compound	symmetry	method	E_vac − EF [eV]
(10-17) SnInTe₂ surface	#166	r²SCAN+rVV10	4.4
(001) Ta₃C₂ surface	#71	r2SCAN meta-GGA	4.1
(101) VTi₅C₅ surface	#12	r2SCAN meta-GGA	4.0
(103) Y₃Se₂S surface	#71	r²SCAN+rVV10	2.6